Simulation summary

Q: What does Boltzmann equation in r²SCAN give for In1 Li1 Mg1 O3 (space group #44)?
A: The r2SCAN BTE coherent share of κ_lat at 300 K is 5.60 %, the ratio of maximum to minimum directional lattice thermal conductivity at 300 K from the Boltzmann transport equation with the r2SCAN functional is 1.68, the smallest principal value of the lattice thermal conductivity tensor at 300 K from the Boltzmann transport equation with r²SCAN is 5.56 W/m-K, the average phonon broadening relative to mode frequency at 300 K from the BTE with the r2SCAN functional is 4.03 % and the κ_l,avg at T = 300 K (r²SCAN) is 7.8 W/m-K.

Q: What does Boltzmann equation in r²SCAN give for Mg4 Nb2 O9 (space group #165)?
A: The r2SCAN BTE coherent share of κ_lat at 300 K is 8.22 %, the ratio of maximum to minimum directional lattice thermal conductivity at 300 K from the Boltzmann transport equation with the r2SCAN functional is 1.07, the smallest principal value of the lattice thermal conductivity tensor at 300 K calculated with the r²SCAN functional is 7.44 W/m-K, the average phonon broadening relative to mode frequency at 300 K from the BTE with the r2SCAN functional is 1.77 % and the mean κ_lat at T = 300 K obtained by solving the phonon Boltzmann equation with r2SCAN force constants is 7.61 W/m-K.

Q: What does Boltzmann equation in r²SCAN give for CuZn2AlTe4 (space group I-42m)?
A: The r2SCAN BTE coherent share of κ_lat at 300 K is 0.90 %, the ratio of maximum to minimum directional lattice thermal conductivity at 300 K from the Boltzmann transport equation with the r2SCAN functional is 1.01, the smallest principal value of the lattice thermal conductivity tensor at 300 K from the Boltzmann transport equation with r²SCAN is 11.22 W/m-K, the average phonon broadening relative to mode frequency at 300 K from the BTE with the r2SCAN functional is 1.03 % and the mean κ_lat at T = 300 K obtained by solving the phonon Boltzmann equation with r2SCAN force constants is 11.30 W/m-K.

Task: estimate the Boltzmann equation in r²SCAN+rVV10 result for S2 Sn2 Te1 (space group #40).
Answer: r2SCAN BTE coherent share of κ_lat at 300 K 26.32 % and average phonon broadening relative to mode frequency at 300 K from the BTE with the r2SCAN functional 7.32 %